Calculated properties

r²SCAN+rVV10 gives PbAl2Te4 (Cccm) a ρ_calc of 5.67 g/cm^3, a decomposition energy (negative if stable) of 16 meV/atom and a cohesive energy of 3.44 eV atom⁻¹.

DFT (PBEsol) gives copper ditelluride (Imm2) a ρ_calc of 6.11 g/cm^3, a decomposition energy (negative if stable) of 158 meV/atom and a total density of states (TDOS) at EF of 0.53 per eV per atom.

r²SCAN+rVV10 predicts that InBi2 (P-3m1) has a ρ_calc of 9.37 g/cm^3, a decomposition energy (negative if stable) of 69 meV/atom, a cohesive energy of 2.52 eV atom⁻¹ and a total density of states (TDOS) at EF of 0.50 per eV per atom.

PBE0 gives thulium borate (P-62c) a ρ_calc of 6.11 g/cm^3 and a decomposition energy (negative if stable) of 83 meV/atom.